Relaxed structures from a DFT study of Sb on Ge's site next to a vacancy of Ge in GeO2 (P42/mnm)

They can include metastable forms and reference structures, such as a clean host or a free molecule. Learned potentials proposed many of the starting structures, and made any amorphous part.

A periodic cell (Ge46O96Sb, charge -3), relaxed in HSEsol:
143
Lattice="0 8.7437 8.5478 8.7437 0 -8.5478 0 8.7437 -8.5478" pbc="T T T"
O 7.336 7.337 -14.257
Ge 6.591 6.592 -12.851
Ge 6.61 10.877 -12.808
O 7.834 9.653 -12.74
O 7.392 7.392 -11.396
Ge 4.37 8.758 -11.391
O 5.642 10.122 -11.364
O 7.365 11.845 -11.364
Ge 8.729 13.117 -11.391
O 7.901 5.223 -9.974
Ge 6.559 6.56 -9.995
O 5.223 7.902 -9.974
O 3.506 9.587 -9.956
O 7.895 9.592 -9.986
Ge 6.575 10.913 -9.975
O 5.218 12.27 -9.959
O 7.9 13.981 -9.956
O 7.373 3.084 -8.564
O 5.709 5.709 -8.558
O 3.083 7.374 -8.564
O 7.402 7.402 -8.557
Ge 4.371 4.372 -8.543
Ge 8.735 4.38 -8.542
Ge 4.38 8.736 -8.542
O 1.384 10.128 -8.525
O 5.713 10.077 -8.545
O 3.043 11.787 -8.524
O 7.411 11.774 -8.545
Ge 4.371 13.116 -8.542
O 5.7 14.444 -8.524
O 7.359 16.103 -8.525
Sb 0 8.744 -8.354
O 7.792 0.952 -7.094
Ge 6.552 2.191 -7.106
O 5.212 3.532 -7.12
O 3.531 5.212 -7.12
O 7.891 5.242 -7.121
Ge 2.19 6.553 -7.106
Ge 6.559 6.559 -7.129
O 0.951 7.792 -7.094
O 5.241 7.892 -7.121
O 3.558 9.59 -7.125
O 7.898 9.59 -7.136
Ge 2.205 10.949 -7.054
Ge 6.558 10.929 -7.121
O 5.228 12.259 -7.129
O 7.898 13.93 -7.125
Ge 6.538 15.283 -7.054
O 5.642 1.387 -5.685
O 3.028 3.029 -5.695
O 7.357 3.101 -5.685
Ge 4.371 4.372 -5.673
Ge 8.726 4.356 -5.691
O 1.386 5.643 -5.685
O 5.715 5.715 -5.695
O 3.101 7.357 -5.685
O 7.412 7.413 -5.7
Ge 4.356 8.727 -5.691
O 5.717 10.072 -5.694
O 1.407 10.151 -5.709
O 3.092 11.837 -5.679
O 7.415 11.77 -5.694
Ge 4.371 13.116 -5.692
O 5.651 14.395 -5.679
O 5.22 3.523 -4.259
O 3.523 5.221 -4.259
O 7.898 5.253 -4.266
Ge 2.133 6.611 -4.26
Ge 6.563 6.564 -4.27
O 5.253 7.899 -4.266
O 3.554 9.583 -4.26
O 7.897 9.59 -4.273
Ge 2.151 10.896 -4.303
Ge 6.556 10.931 -4.27
O 0.839 12.298 -4.26
O 5.23 12.257 -4.257
O 7.904 13.934 -4.26
O 3.513 13.974 -4.257
Ge 2.187 15.3 -4.27
O 5.189 16.648 -4.26
O 0.909 7.835 -4.192
Ge 0 8.744 -3.018
O 3.036 11.78 -2.864
Ge 4.371 13.116 -2.857
O 5.707 14.452 -2.864
O 3.031 3.032 -2.841
Ge 0.014 4.371 -2.843
Ge 4.371 4.372 -2.846
O 1.378 5.642 -2.816
O 5.712 5.713 -2.841
O 3.101 7.366 -2.816
O 7.408 7.408 -2.83
Ge 4.373 8.73 -2.843
O 1.351 10.095 -2.848
O 5.714 10.076 -2.842
O 7.411 11.773 -2.842
O 1.332 14.459 -2.842
O 3.028 16.155 -2.842
Ge 2.207 2.208 -1.411
O 0.843 3.507 -1.409
O 3.525 5.218 -1.411
Ge 6.535 6.536 -1.411
Ge 2.168 6.575 -1.427
O 0.848 7.896 -1.438
O 5.237 7.901 -1.409
O 3.52 9.586 -1.427
O 7.885 9.602 -1.431
Ge 2.184 10.928 -1.447
Ge 6.544 10.943 -1.419
O 0.842 12.265 -1.427
O 5.214 12.273 -1.429
O 3.529 13.958 -1.429
Ge 2.199 15.288 -1.419
O 0.858 16.63 -1.431
Ge 0 8.744 -0.051
O 1.332 5.713 0.003
O 3.03 7.411 0.003
Ge 4.363 8.752 0.005
O 1.341 10.085 -0.009
O 5.66 10.114 -0.016
O 3.034 11.778 -0.01
Ge 0.008 13.108 0.005
O 1.37 14.404 -0.016
O 0.845 3.558 1.422
O 3.514 5.229 1.419
Ge 2.185 6.559 1.427
O 0.845 7.898 1.412
O 5.185 7.898 1.422
O 3.502 9.596 1.427
Ge 2.184 10.928 1.419
O 0.852 12.246 1.427
Ge 0 8.744 2.834
O 1.331 10.075 2.848
O 1.328 5.718 2.853
O 3.026 7.415 2.853
Ge 4.387 8.761 2.857
Ge 0.017 13.132 2.857
O 0.846 7.898 4.275
O 3.49 9.589 4.282
Ge 2.18 10.924 4.278
O 0.845 12.235 4.282
Ge 0 8.744 5.703
O 1.335 10.08 5.718
